Simulation summary

## aqueous [Ge(C2O4)2(OH)2]²⁻, octahedral, singlet, ligand bound by 4 carboxyl O; ligand, in any protonation state: oxalate
B3LYP-D4/C-PCM with no outer waters results
O-H bond distance (most positive H): 0.969 angstrom
zero-point vibrational energy (ZPVE): 213.0 kJ/mol
Ge coordination number: 6